At the LDA level, the point defect Al_{Ga} in wurtzite gallium(III) arsenide [P6_3mc] (1 in 24) (remark: doubtful: it includes the strain energy of another functional's geometry) shows a substitution energy of -0.3 eV.
According to r2SCAN, the point defect Se_{S} in zirconium carbosulfide MAX phase (1 in 8) has a substitution energy of 0.8 eV.
According to PBEsol, the point defect Al_{Sn} in cubic ordered Sn0.125Si0.375Ge0.5 [P-43m] (1 in 4) (remark: doubtful) has a substitution energy of 0.0 eV.
According to PBEsol, the point defect Sn_{As} (site 5 of 6) in trigonal InGa2As3 [P3m1] (1 in 18) (remark: doubtful: it includes the strain energy of another functional's geometry) has a substitution energy of 1.5 eV.
According to PBEsol, the point defect In_{Mg} (next to 3 Bi and 3 Sb) in trigonal Mg3SbBi [P3m1] (under -0.8% of biaxial strain in the (0001) plane, 1 in 18) has a substitution energy of 0.9 eV.
At the PET-MAD-S 1.6+D3(BJ) (machine-learned potential) level, the point defect Pb_{Al} (site 8 of 8) in monoclinic ordered AlSe0.875S0.125 [Cm] (1 in 16) shows a substitution energy of 1.6 eV.
According to PBEsol, the point defect In_{Ga} in orthorhombic ordered Ga0.5Al0.5P0.5As0.5 [Pmm2] (1 in 8) has a substitution energy of 0.4 eV.
According to PET-MAD-S 1.6 (machine-learned potential), As substituting for Te (6-fold site) in In2Te3 [R-3m] (1 in 21) (remark: doubtful: it includes the strain energy of another functional's geometry) has a substitution energy of 1.2 eV.
At the PET-OMat-S (machine-learned potential) level, the point defect Ti_{W} (next to 2 C and 4 N) in monoclinic Nb2W2CN3 [Pm] (1 in 6) shows a substitution energy of -2.2 eV.
According to PBE, the point defect P_{Ge} (next to 4 Si) in monoclinic ordered Sn0.1Si0.4Ge0.5 [Cm] (1 in 15) (remark: doubtful: it includes the strain energy of another functional's geometry) has a substitution energy of 0.5 eV.
According to revPBE, the point defect Rb_{Sr} in cubic ordered Ba0.75Sr0.25S [Pm-3m] (1 in 4) (remark: doubtful) has a substitution energy of 3.0 eV.
According to PBEsol, the point defect Li_{Pb} (next to 5 S and 1 Te) in triclinic Pb7S5Te2 [P-1] (1 in 14) has a substitution energy of -0.5 eV.